Computed values

Within ωB97M-V//ωB97X-D3(BJ), the gas-phase dissociative electron attachment e⁻ + BF3(SMe2) → BF2(SMe2) + F⁻ (remark: not checked against measurements) is found to have a 0 K thermochemical threshold energy of 3.94 eV.
the loss of F⁻ from TiF4 on gas-phase electron attachment to leave neutral TiF3 was studied in ωB97M-V//ωB97X-D3(BJ) (remark: not checked against measurements), where its 0 K thermochemical threshold energy equals 2.24 eV.
the gas-phase ion-pair formation e⁻ + GaMe2(dmp) → GaMe2⁻ + dmp⁺ (rearranged) + e⁻ (dmp: 3-dimethylaminopropyl) was studied in ωB97M-V//ωB97X-D3(BJ) (remark: not checked against measurements), where its 0 K thermochemical threshold energy equals 7.80 eV.
the gas-phase dissociative electron attachment e⁻ + Ir(MeCp)(C2H4)2 → Ir(MeCp)(C2H4)⁻ + C2H4 was studied in PBE0-D3(BJ)//ωB97X-D3(BJ) (remark: not checked against measurements), where its 0 K thermochemical threshold energy equals 1.40 eV.
the gas-phase ion-pair formation e⁻ + GaMe → Ga⁺ + CH3⁻ + e⁻ was studied in PBE0-D3(BJ)//ωB97X-D3(BJ) (remark: not checked against measurements), where its 0 K thermochemical threshold energy equals 8.72 eV.
Within B2GP-PLYP-D3(BJ)//ωB97X-D3(BJ), the gas-phase DI process e⁻ + C2F5CH2OH → 2e⁻ + C2F5⁺ + CH2OH (parent molecule: 2,2,3,3,3-pentafluoro-1-propanol) (remark: this method's mean absolute error is over its lab check's limit) is found to have a 0 K thermochemical threshold energy of 13.11 eV.
the gas-phase dissociative ionization e⁻ + InCl2(OEt) → InCl(OEt) + Cl⁺ + 2 e⁻ was studied in ωB97M-V//ωB97X-D3(BJ) (remark: not checked against measurements), where its 0 K thermochemical threshold energy equals 16.73 eV.
Within ωB97M-V//ωB97X-D3(BJ), the gas-phase ion-pair formation e⁻ + InMe2(iBu) → InMe(iBu)⁺ + CH3⁻ + e⁻ (remark: not checked against measurements) is found to have a 0 K thermochemical threshold energy of 8.25 eV.
the gas-phase dissociative ionization e⁻ + TeH(iPr) → Te(iPr)⁺ + H + 2 e⁻ was studied in ωB97M-V//ωB97X-D3(BJ) (remark: not checked against measurements), where its 0 K thermochemical threshold energy equals 10.79 eV.
Within r2SCAN-D4//ωB97X-D3(BJ), the loss of F⁻ from CoOF2 on gas-phase electron attachment to leave neutral CoOF (remark: not checked against measurements) is found to have a 0 K thermochemical threshold energy of 0.04 eV.
Within PBE0-D3(BJ)//ωB97X-D3(BJ), the gas-phase electron-impact dissociative ionization CoOI + e⁻ → O⁺ + CoI + 2e⁻ (remark: not checked against measurements) is found to have a 0 K thermochemical threshold energy of 17.88 eV.
Within PBE0-D3(BJ)//ωB97X-D3(BJ), the gas-phase dissociative ionization e⁻ + Zn(vinyl)2 → Zn(vinyl) + C2H3⁺ + 2 e⁻ (remark: not checked against measurements) is found to have a 0 K thermochemical threshold energy of 12.08 eV.